Computed values

crystal	space group	system	functional	remark	result
(101)-oriented alpha-cristobalite SiO2 with 4.9 Q3 Si-OH surface sites per nm²	-	band of the C-C stretch of CH2 bonded to C and Si (mixed with the C-C stretch of CH3 bonded to C; rock of CH3 bonded to C; one mode per cell) at the reacting site after the step O-H* + Si(nPr)Cl3 → O-Si(nPr)Cl2* + HCl, simulation cell of 1.6 nm²	PBEsol	such values missed their lab check in r2SCAN+rVV10; the product may have lower forms	harmonic normal-mode frequency 890 cm⁻¹
hydroxylated hexagonal La2O3(0001), with 10.0 OH per nm²	-	band of the Hf-Cl stretch of Cl bonded to Hf (one mode per cell) at the reacting site after the step O-H* + O-HfCl3* → (O)2HfCl2* + HCl (earlier: HfCl4 binds at O-H and loses Cl as HCl), 1.2 nm² cell	PBEsol	not checked against measurements; one of several forms of this termination; the product may have lower forms; less sure, as it couples to atoms that were held	infrared intensity per cell for polarization perpendicular to the surface 24 km/mol
germanium (Ge)	-	Ga-vacancy complex (V_Ge–Ga_Ge), at the measured lattice, charge -1, atom: Ge with 1 Ga at 2.42 Å and 3 Ge at 2.44 to 2.47 Å, 2.4 Å from the defect	r²SCAN	the ground state's spin is unsure	ground-state partial charge on germanium from Bader analysis -0.11 e; change in Ge Bader charge relative to the perfect crystal -0.11 e
hydroxylated monoclinic HfO2(-111) surface (2.3 terminal OH/nm², 2.3 bridging OH/nm²)	-	Cl atom (bonded to Sn, and to Hf of the surface; Cl-Sn 2.57 Å, Cl-surface Hf 2.64 Å) of intact adsorbed SnCl4, surface coverage 0.76 nm⁻²	r2SCAN ΔSCF on r2SCAN+rVV10 geometries	its lab check passed, but had no case like this; a bond of the surface opens	Cl 2p3/2 BE (vs. E_vac of the adsorbate-free surface, one-point calibration to experiment) 204.03 eV
a Ga vacancy near the interface of SiO2 on GaN(1-100)	-	4.3 Å into the GaN from interface 2, at a site bonded to 4 N, Fermi level at the VBM of GaN, against α-Ga	HISS	one site in one model; a hybrid's energy for a metal is a doubtful reference; not checked against measurements	E_form(q = 0) 7.89 eV; E_form(q = -1) 9.68 eV; E_form(q = -2) 12.02 eV; E_form(q = -3) 14.91 eV
5-layer stack of H-MoTe2 in AbA BcB CaC BcB AbA stacking	-	atomic planes listed from the bottom, A/B/C for anions and a/b/c for cations	HSE06 on r2SCAN+rVV10 geometries	not checked against measurements	valence band edge Ev at the zone centre relative to the vacuum above the top surface -5.066 eV; contribution of layer 1 from the bottom to the valence band maximum 3 %; contribution of layer 2 from the bottom to the valence band maximum 24 %; contribution of layer 3 from the bottom to the valence band maximum 47 %; contribution of layer 4 from the bottom to the valence band maximum 24 %; contribution of layer 5 from the bottom to the valence band maximum 3 %
orthorhombic titanium monosilicide (TiSi)	Pnma, #62	Au diffusion via vacancies, on the Ti site, paired with a V_Ti, axes b < c < a, rich limits from the pure elements or spontaneous vacancy formation, competing phases ignored	RPBE on r2SCAN geometries	the same calculation in r2SCAN missed its lab check; diffusion in real samples may be far faster	activation energy for diffusion including vacancy formation in the titanium-rich limit 5.69 eV; activation energy for diffusion including vacancy formation in the silicon-rich limit 4.21 eV
CH3OH* → CH2OH* + H* on Ru(0001) precovered with 1.3 cod nm⁻²	-	1.59 nm² cell, cod: 1,5-cyclooctadiene	harmonic transition-state theory on RPBE//rev-vdW-DF2	-	base-10 logarithm of the forward reaction rate constant in s⁻¹ at 200 °C 3.5; base-10 logarithm of the forward reaction rate constant in s⁻¹ at 300 °C 5.0; base-10 logarithm of the forward reaction rate constant in s⁻¹ at 400 °C 6.0; log10 of the reverse rate constant in s⁻¹ at 300 °C, per site at unit coverages 5.6
W adatom on Pt(100)	-	-	PBEsol	the same calculation in r2SCAN+rVV10 missed its lab check on barriers; the adatom is metastable, as it's lower once it enters or rearranges the surface; it may sink or react before it hops	lowest hopping diffusion barrier 2.304 eV; adatom–substrate atom exchange barrier 0.008 eV
CCHCHCC(a) → CHCHCC(a) + C(a), RuAl(110), Al/Ru termination	-	-	harmonic transition-state theory on RPBE//rev-vdW-DF2	-	base-10 logarithm of the forward reaction rate constant in s⁻¹ at 200 °C -0.9; base-10 logarithm of the forward reaction rate constant in s⁻¹ at 300 °C 1.6; base-10 logarithm of the forward reaction rate constant in s⁻¹ at 400 °C 3.4; log10 of the reverse rate constant in s⁻¹ at 300 °C, per site at unit coverages 2.6
a-In-Ga-O (cation ratio In:Ga = 1:2)	-	O atom (of a hydroxyl; neighbours Ga at 2.08 Å (which has 5 O), Ga at 2.13 Å (5 O), In at 2.20 Å (6 O); H at 1.000 Å; 1.0 Å from the defect) at interstitial H (charge +1; as a hydroxyl; nearest metals In at 2.5 Å, In at 2.5 Å, In at 2.7 Å, Ga at 2.7 Å and Ga at 2.7 Å)	r²SCAN	not checked against measurements; a learned potential made the glass; without the cell's charged background, about 0.2 eV higher per unit of positive charge; with the core hole its sign may differ	initial-state contribution to the O 1s binding energy shift from the average over O atoms in the defect-free film 0.50 eV; defect-induced initial-state shift in the O 1s binding energy of the same atom 1.00 eV
*Ta(NH3)I → *Ta(NH2)(HI) on ε-TaN(10-11) (N-terminated)	-	-	r2SCAN+rVV10//rev-vdW-DF2	this method puts whole depositions too far uphill	ΔE of reaction with adsorbates at infinite separation 1.33 eV
cubic Al3InAs4	P-43m, #215	Sn dopant on an As site, atomically ordered alloy, each species in equilibrium with its pure elemental phase	r2SCAN with HSE06 band edges	not checked against measurements	ΔHf (EF = E_VBM + Eg/2) 2.22 eV; energetically most favorable charge state, Fermi level halfway between VBM and CBM -1 e
a-Ga-Zn-O (cation ratio Ga:Zn = 2:1)	-	O atom (bonded to 1 Ga and 2 Zn; 3.83 Å from the defect) at interstitial H (charge -1; as a hydroxyl; nearest metals Ga at 2.4 Å, Zn at 2.7 Å, Ga at 2.7 Å, Ga at 3.0 Å and Zn at 3.1 Å)	HSE06 on r2SCAN geometries	such values missed their lab check; a learned potential made the glass; metals trap two of the electrons; the sign means little, as η is near 1	C_Q(¹⁷O) -4.88 MHz
zinc-blende GaP	F-43m	Ti on Ga's site, net spin 0 μB at charge +1 and 1 μB at charge 0	HISS	-	generalized coordinate change ΔQ, charge states +1/0 1.23 amu^½ Å; ΔR_max between charge states +1 and 0 0.06 angstrom
AlBr2I* dissociation to AlBrI* + Br* on the (110) face of Al-terminated D0₂₃ (ZrAl3-type) ZrAl3	-	-	harmonic transition-state theory on RPBE//rev-vdW-DF2	-	base-10 logarithm of the forward reaction rate constant in s⁻¹ at 200 °C 12.3; base-10 logarithm of the forward reaction rate constant in s⁻¹ at 300 °C 12.3; base-10 logarithm of the forward reaction rate constant in s⁻¹ at 400 °C 12.3; log10 of the reverse rate constant in s⁻¹ at 300 °C, per site at unit coverages 10.1; log10 of the reaction probability per incident gas molecule at 300 °C 0.0
α-arsenic triselenide	-	Ar interstitial	r2SCAN+rVV10	-	net atomic charge of Ar from Bader analysis, defect charge state 0 -0.06 e; net atomic charge of Ar from Bader analysis, defect charge state -2 -0.06 e
the reaction CH3* → CH2* + H* on Ir(211) precovered with 8.2 CH3 per nm²	-	1.09 nm² cell	RPBE//rev-vdW-DF2	the layer rearranges into a higher form than its reference, and a lower one may exist; the barrier may be too high, as the path starts above the reactants' lowest state	reverse activation barrier from the separately adsorbed products 0.56 eV
clean Si(111)-2×2 with adatoms	-	band of the Si-C stretch of CH3 bonded to Si (mixed with the wag of SiH2 bonded to C and Si; one mode per cell) at the reacting site after the step SiH3CH3(g) → SiH2CH3* + H* (at an adatom and the nearest rest atom (bare Si and bare Si)), 1.5 nm² cell	PBEsol	not checked against measurements; the product may have lower forms	infrared intensity per cell for polarization perpendicular to the surface 7.1 km/mol
unsupported w-ZnO(0001) film (P6_3mc, 7 cation layers)	-	2×2 cell, with 2 × (OH⁻ added on the positive face and H⁺ added on the negative face), doped with 2 N for O and 1 O vacancy per 36 Å² cell, dopants in the outermost cation layer at the polarization's negative face	LDA on r2SCAN+rVV10 geometries	not checked against measurements; sensitive to the arrangement of H	vacuum-level step change ΔΔE_vac (doped minus undoped, positive minus negative side of the polarisation) -0.36 eV
wurtzite AlN	P63mc	B on Al's site next to B on Al's site, charge -1, spin 1/2, about C1 symmetry, nucleus: Al with 4 N at 1.89 to 1.94 Å, 2.47 Å from the atom with the most spin	HSE06	this charge is never the stable one; the isotropic part lacks core polarization	²⁷Al isotropic hyperfine coupling constant -10.4 MHz; b(²⁷Al) = (A∥ − A_iso)/2 6.38 MHz
C	Fd-3m	S on C's site next to a vacancy of C, net spin 0 μB at charge 0 and 1 μB at charge -1	DD-r2SCAN	-	generalized coordinate change ΔQ, charge states 0/-1 0.46 amu^½ Å; ΔR_max between charge states 0 and -1 0.04 angstrom
diffusion of the interstitial F along the coincidence interface of Al3Sc(111) with Ta-terminated WC-type TaN(0001)	-	1:4 lattice match, 0° rotation, strains of -1.6% and -1.6% in TaN	RPBE	the same calculation in r2SCAN missed its lab check; an idealized interface	migration barrier along [10-1] 0.48 eV; migration barrier along [-12-1] 0.48 eV; lowest activation energy for migration along the boundary minus that in the bulk -0.01 eV; migration barrier in the easiest direction minus the bulk's, plus the segregation energy -0.25 eV
amorphous-phase CaMgSi2O6	-	one H2O molecule, at one cell's bottleneck, in a ring of 4 Ca, 1 Si and 5 O atoms, centred 1.83 Å from the nearest atom of the undisturbed glass, closest contact H to O 1.47 Å	PBE0-D3(BJ) on r2SCAN+rVV10 geometries	not checked against measurements; a learned potential made the glass; bonds of the glass change; for the intact gas, which may also react with the glass	percolation barrier for permeation through the glass, measured from the free gas 0.36 eV; energy barrier for diffusion along the easiest path through the glass (highest point minus lowest-energy site) 1.33 eV
alpha-quartz GeO2	P3121	Al on Ge's site next to F on O's site, charge -1, spin 1/2, about C1 symmetry, nucleus: O with 2 Ge at 1.73 to 1.79 Å, 1.79 Å from the atom with the most spin, the lower in isotropic coupling's size of 2 such	HSE06	this charge is never the stable one	smallest-magnitude principal value of the ¹⁷O hyperfine tensor -45.6 MHz; ¹⁷O HFC principal value Aii (second largest in magnitude) -46.8 MHz; largest-magnitude principal value of the ¹⁷O hyperfine tensor -91.3 MHz; core-polarisation term of the isotropic ¹⁷O HFCC 11.4 MHz
reaction Mo(PhMe)2* → Mo(cyclo[C(CH2)CHCHCHCHCH])(PhMe)* + H* on Mo(110) precovered with 9.1 H per nm²	-	A = 1.75 nm²	harmonic transition-state theory on r2SCAN+rVV10//rev-vdW-DF2	the same calculation in rev-vdW-DF2 missed its lab check on clean surfaces' barriers; may be too fast, as any rise to the separated fragments isn't counted	base-10 logarithm of the forward reaction rate constant in s⁻¹ at 200 °C 11.7; base-10 logarithm of the forward reaction rate constant in s⁻¹ at 300 °C 12.0; base-10 logarithm of the forward reaction rate constant in s⁻¹ at 400 °C 12.1
the gas-phase oxidative addition Cu(acac) + NH3 → CuH(acac)(NH2)	-	acac: acetylacetonate	ωB97X-D3(BJ)	a species has a lower, rearranged form; a species is a high-lying triplet, not what would really form	Hirshfeld charge of the copper atom in the product 0.48 e
a free-standing (-111) film of 6 cation layers cut from monoclinic (P21/c) Hf0.5Zr0.5O2	-	Hf and Zr in alternate planes, bare, doped with 2 Nd for Hf and 1 O vacancy per 44 Å² cell, dopants in the second cation layer	PBEsol on r2SCAN+rVV10 geometries	not checked against measurements; includes a move of the O vacancy to the surface	Nd doping energy relative to hexagonal Nd2O3 as reactant and monoclinic HfO2 as product 0.334 eV per Nd; change in the vacuum level difference across the slab relative to the undoped slab (surface closer to the dopants minus surface farther away) -0.17 eV
beta-gallium oxide	-	P dopant on an O site, at the O site with 3 Ga neighbors (average distance 1.91 Å), spin moment 0 μB in the +3 charge state and 1 μB in the +2 charge state, with the +3 charge state in a metastable structure	HSE06	it has rearranged away from the named sites; one charge is never the lowest (negative U); the host also self-traps holes; from an extrapolated curve; such barriers missed their lab check, and real ones can be far lower	Marcus hole-capture barrier, q = +2 0.05 eV
amorphous In-Ga-Zn oxide (In:Ga:Zn = 10:1:1)	-	O atom (bonded to 3 In and 1 Ga at 1.86 to 2.41 Å), defect-free, quenched sample 5	r²SCAN	such values missed their lab check; a learned potential made the glass	C_Q(¹⁷O) 3.78 MHz; electric field gradient asymmetry parameter 0.80
Pb2ZrTiO6	R3m	interstitial Co	DD-RSH-CAM	a lower state may be missing; a further charge may be stable; this method missed its lab check	lower end of the stable charge-state range -1 e
added Nb atom in a-Ti38B25N37	-	largest interstitial voids as initial sites, relaxed, arithmetic mean over sites	r²SCAN	a learned potential made the glass	q_Bader(Nb) at the energy minimum 1.43 e; atoms-in-molecules (AIM) volume of Nb at its stable site 13.0 Å^3; local moment on the Nb atom at its resting site 0 μB; first-neighbour distance of the Nb atom at its local energy minimum 2.09 angstrom